DFT results

Task: estimate the PET-OMAD-S (machine-learned potential) result for orthorhombic GaAl<sub>2</sub>N<sub>3</sub> (No. 36).
Answer: E<sub>f</sub> -1.20 eV atom⁻¹

Q: What does rMS-RPBEl give for tetragonal Ta<sub>6</sub>Mn<sub>4</sub>CoPd (No. 139) (remark: doubtful: it includes the strain energy of another functional's geometry)?
A: The E<sub>f</sub> is -0.21 eV atom⁻¹.

Q: What does DFT-LDA give for orthorhombic In<sub>5</sub>As<sub>3</sub>SO<sub>2</sub> (No. 25)?
A: The E<sub>f</sub> is -0.54 eV atom⁻¹.

Task: estimate the PET-OMAD-S (machine-learned potential) result for tetragonal ScGa<sub>3</sub>Al<sub>2</sub>N<sub>6</sub> (No. 115).
Answer: E<sub>f</sub> -1.05 eV atom⁻¹

Task: estimate the DFT-LDA result for rhombohedral MgPb<sub>3</sub>SnTe<sub>5</sub> (No. 160).
Answer: E<sub>f</sub> -0.42 eV atom⁻¹

Task: estimate the MS-B86bl result for Zr2WAu (Fm-3m).
Answer: E<sub>f</sub> -0.20 eV atom⁻¹

Task: estimate the HSE06 hybrid DFT result for orthorhombic TaCoCuAl (No. 25) (remark: doubtful: it includes the strain energy of another functional's geometry).
Answer: E<sub>f</sub> 0.13 eV atom⁻¹

Task: estimate the HSE06 hybrid DFT result for tetragonal Ba<sub>3</sub>PtO<sub>4</sub> (No. 139).
Answer: E<sub>f</sub> -2.12 eV atom⁻¹

Task: estimate the r2SCAN meta-GGA result for Cs2H6GeO6 (R-3).
Answer: E<sub>f</sub> -1.41 eV atom⁻¹

Q: What does DFT-LDA give for rhombohedral ordered GaAs<sub>0.8</sub>Sb<sub>0.2</sub> (No. 160)?
A: The E<sub>f</sub> is -0.25 eV atom⁻¹.

Q: What does DFT (PBEsol) give for tetragonal Ba<sub>2</sub>CaAu (No. 123)?
A: The E<sub>f</sub> is -0.34 eV atom⁻¹.

Q: What does PET-MAD-S 1.6 (machine-learned potential) give for rhombohedral SnZrCl<sub>6</sub> (No. 148)?
A: The E<sub>f</sub> is -1.74 eV atom⁻¹.

Task: estimate the DFT (PBEsol) result for tetragonal Y<sub>3</sub>Cd<sub>2</sub>Ag (No. 123).
Answer: E<sub>f</sub> -0.36 eV atom⁻¹

Q: What does DFT (PBEsol) give for tetragonal FeMn<sub>3</sub>Al<sub>4</sub> (No. 123) (remark: doubtful: it relaxed to a cell whose proportions differ from the given one's by over 8%)?
A: The E<sub>f</sub> is -0.26 eV atom⁻¹.

Q: What does r2SCAN meta-GGA give for delafossite AgAlO<sub>2</sub> (No. 166)?
A: The E<sub>f</sub> is -2.18 eV atom⁻¹.

Q: What does r2SCAN meta-GGA give for orthorhombic Nb<sub>5</sub>Pt (No. 65)?
A: The E<sub>f</sub> is -0.27 eV atom⁻¹.